Calculated properties

hybrid DFT (HSE06) predicts that missing O atom with N added, near the boundary of amorphous Al₂O₃ on amorphous InGaZn₄O₇ (d_int = 1.9 Å (in a-Al₂O₃, from interface #1)) (remark: one site in one model; a lower structure may be missing; includes a wider rearrangement of the stack; its depth differs with its charge; not checked against measurements) has an E_bind of N (isolated-atom reference, positive = stable against loss of the atom), same charge +2 with and without the atom of 0.72 eV.